Calculated properties

Compound  Space group  Method  Volume [Å³ per atom]
rhombohedral SrBaPCl  R3m  PBEsol  31